First-principles data

We ran HSE06 hybrid DFT on TiIrCoAl intermetallic (space group F-43m, #216) (at 4 GPa) (remark: without LO-TO splitting) and found that its highest-frequency Γ mode without LO–TO splitting is 335 cm⁻¹. When HInPRb (space group P63mc, #186) is calculated with DFT (PBEsol), the calculated band-gap energy is 1.30 eV. We ran DFT (PBEsol) on RbKSe (space group P42/mmc) and found that its elastic constant C13 is 10.20 GPa, its elastic constant C33 is 28.33 GPa, its elastic constant C44 is 6.25 GPa, its Poisson's ratio (Hill) is 0.304, its speed of sound (longitudinal, polycrystalline) is 3.030 km/s and its transverse acoustic velocity v_T in polycrystalline form is 1.609 km/s. When Ti3Ru intermetallic (space group Immm, #71) (-2% biaxial strain in the (001) plane) is calculated with DFT (PBEsol), the average DOS within approximately ±0.2 eV of the Fermi level is 1.101 states/eV per atom, the average Fermi velocity is 2.804 10⁵ m/s, the energy relative to the unstrained structure is 11.45 meV per atom and the average of the two in-plane principal stresses (tension taken as positive) is -6.171 GPa.